Calculated properties

Compound  Space group  System  Method  Remark  Surface energy [J m-2]
Pd5Sr(10-10) surface  P6/mmm, No. 191  -  r2SCAN  -  1.36
Au2Th(0001) surface  P6/mmm, No. 191  -  PBE  -  1.04
BaMg2Ge2  I4/mmm  (103) surface  r2SCAN  -  0.60
AlB2-type BaGa2  P6/mmm  (10-10) surface  PBE  -  0.76
FeMnTaSi(331) surface  F-43m, No. 216  no spin  r2SCAN  may be polar  3.31
Ag2Pd2Ba3(001) surface  Immm, No. 71  -  r2SCAN  -  0.36
PbMgY(001) surface  I4/mmm, No. 139  -  PBE  -  0.64
SnZr2C MAX phase(10-12) surface  -  -  r²SCAN+rVV10  -  2.07
TcNb(111) surface  Pm-3m, No. 221  -  PBE  -  2.98
AgScSe2  P-3m1  (10-11) surface  r²SCAN+rVV10  -  0.58
LaIrAl  Pnma  (101) surface  r2SCAN  -  0.97
PdLaGe(103) surface  I41md, No. 109  -  r2SCAN  -  1.20
PtO(101) surface  P42/mmc, No. 131  -  r²SCAN+rVV10  -  1.41
HgOsY2(100) surface  Fm-3m, No. 225  -  r²SCAN+rVV10  -  1.79
Ir2RaSi2(001) surface  I4/mmm, No. 139  another cut  r2SCAN  -  1.02
YIr3B2  P6/mmm  (10-11) surface  r²SCAN+rVV10  -  2.30
HgNiPrH2(10-12) surface  P63/mmc, No. 194  another cut, no spin  r2SCAN  -  0.94
InBa2N(150) surface  Cmcm, No. 63  -  r²SCAN+rVV10  -  0.45
beta-BeO(100) surface  -  -  r²SCAN+rVV10  -  1.22
InPtMgLi(331) surface  F-43m, No. 216  -  r²SCAN+rVV10  -  1.22
Ir3Ho5(10-12) surface  P63/mcm, No. 193  -  r2SCAN  -  1.07
HfZn2S4(0001) surface  P-3m1, No. 164  -  r²SCAN+rVV10  -  0.14
AlBeScC2(201) surface  P2/m, No. 10  -  r2SCAN  -  1.52
Cu4KCsSi2(0001) surface  P63/mmc, No. 194  another cut  r²SCAN+rVV10  -  0.72
Ba2AuO2I  C2/m  (001) surface, another cut  r²SCAN+rVV10  may be polar  0.68
RuLa2Li(111) surface  Fm-3m, No. 225  -  r²SCAN+rVV10  perhaps lowered by a distortion  0.64
PtLa(110) surface  Pmma, No. 51  -  r²SCAN+rVV10  -  1.05
cubic antiperovskite BiBa3N(110) surface  -  -  r²SCAN+rVV10  -  0.57
PtV7(001) surface  I4/mmm, No. 139  -  PBE  -  2.68
IrNa2B(0001) surface  P-3m1, No. 164  -  r2SCAN  -  1.11
CuBaGe(10-13) surface  P63/mmc, No. 194  -  r²SCAN+rVV10  -  0.93
cubic perovskite Pd3YB(211) surface  -  -  r²SCAN+rVV10  -  1.68